[vdW-DF2] tetragonal PbSnO2 (I-4m2, #119), two-dimensional structure, 2 layers: IP = 4.28 eV
[GGA-PBEsol] wurtzite indium mononitride (P6_3mc, #186), (11-20) surface plane, 3.5 Å film: IP = 5.54 eV
[GGA-PBEsol] In2Ga2P3Bi (Cm), (010) surface, 6.1 Å film: IP = 4.82 eV
[WC] β-Ge3N4 (P63/m), (0001) surface, 4.6 Å film: IP = 5.99 eV